Simulation summary

Q: What does PBEsol ΔSCF on r2SCAN+rVV10 geometries give for an N atom (in C4H12NSi; bonded to 2 C and Si; accepting an H bond from O) of the adsorbed product of the step O-H* + SiMe2(NMe2)2 → O-SiMe2(NMe2)* + HNMe2 on amorphous SiO2 with 4.1 OH groups/nm² (coverage 0.69 per nm²) (remark: its lab check passed, but had no case like this; one small patch, and a learned potential made the glass; the surface is metastable, as it has a lower form; the product may have lower forms)?
A: The N 1s core-level binding energy (CLBE, from the surface's pre-adsorption vacuum level, aligned to one measured peak) is 404.75 eV.

Task: estimate the HSE06 ΔSCF on r2SCAN+rVV10 geometries result for a surface N atom (bonded to 2 Si, and to Si of the adsorbate; 1.4 Å below the adsorbate-free surface's top heavy atom) beside the adsorbed product of the step N-H* + N-Si(SiCl3)Cl2* → (N)2Si(SiCl3)Cl* + HCl (earlier: Si2Cl6 binds at N-H and loses Cl as HCl; SiCl3 = trichlorosilyl) on (0001)-oriented β-Si3N4 with surface concentrations of 6.0 × 10¹⁴ NH2/cm² and 6.0 × 10¹⁴ NH/cm² (coverage 0.67 per nm²) (remark: its lab check passed, but had no case like this; the product may have lower forms).
Answer: N 1s core-level binding energy (CLBE, from the surface's pre-adsorption vacuum level, aligned to one measured peak) 401.10 eV and N 1s core-level shift with respect to the substrate line 0.66 eV